Simulation summary

Crystal  Case  Theory  Remark  Result
atomic Xe (one atom) on free-standing graphene with a single-ring hexavacancy lined by 6 N atoms in place of its rim carbons  at the penetration transition state  r2SCAN+rVV10  -  perpendicular distance to the sheet mid-plane 0.01 angstrom; lateral distance from the defect center 0.00 angstrom; net Bader charge of xenon 0.14 e; shortest distance between the guest Xe and the N atoms of the sheet 2.89 angstrom; pore expansion (mean in-plane displacement of the nearest atoms away from the guest) 0.05 angstrom; largest sheet-atom displacement 0.06 angstrom
one Cd atom on free-standing pristine monolayer h-BN  at the transition state for passing through  r2SCAN+rVV10  -  perpendicular distance from the mid-plane of the sheet 0.59 angstrom; net Bader charge of Cd 0.63 e; m_Hirshfeld(Cd) 0.00 μB; total spin moment M_tot 0 μB; nearest-neighbour Cd–N distance 2.07 angstrom; nearest-neighbour Cd–B distance 2.08 angstrom
one Cu atom on free-standing monolayer 1H-MoS2 with one Mo vacancy  at its deepest site  r2SCAN+rVV10  -  perpendicular distance from the mid-plane of the sheet 0.00 angstrom; net Bader charge of Cu 0.72 e; m_Hirshfeld(Cu) 0.64 μB; total spin moment M_tot 5 μB; nearest-neighbour Cu–S distance 2.40 angstrom
single Bi adatom on free-standing monolayer h-BN with an H-terminated six-atom ring vacancy (6 rim atoms, one H each)  relaxed adsorption geometry  r2SCAN+rVV10  this method missed its lab check  perpendicular distance from the mid-plane of the sheet 2.89 angstrom
individual Ir atom on a free-standing graphene membrane with one C vacancy, its 3 undercoordinated neighbours replaced by N  transition state for permeation through the layer  r2SCAN+rVV10  -  perpendicular distance from the mid-plane of the sheet 0.01 angstrom; net Bader charge of Ir 0.77 e; m_Hirshfeld(Ir) 0.00 μB; total spin moment M_tot 0 μB; nearest-neighbour Ir–N distance 1.82 angstrom; nearest-neighbour Ir–C distance 2.32 angstrom
Pb (single atom) / free-standing pristine 1L 1T-HfSe₂  transition state for permeation through the layer  r2SCAN+rVV10  -  perpendicular distance from the mid-plane of the sheet 1.11 angstrom; net Bader charge of Pb 0.23 e; m_Hirshfeld(Pb) 0.00 μB; total spin moment M_tot 0 μB; nearest-neighbour Pb–Se distance 2.70 angstrom; nearest-neighbour Pb–Hf distance 2.83 angstrom
one In atom on free-standing monolayer 1T-HfSe2 with two Se vacancies, one in each face and as close as they can be  at the transition state for passing through  r2SCAN+rVV10  -  perpendicular distance from the mid-plane of the sheet 0.00 angstrom; net Bader charge of In -0.15 e; nearest-neighbour In–Hf distance 2.70 angstrom; deformation energy of the sheet 0.60 eV
K (single atom) / free-standing pristine 1L 1T-SnS₂  relaxed adsorption geometry  r2SCAN+rVV10  this method missed its lab check  perpendicular distance from the mid-plane of the sheet 3.80 angstrom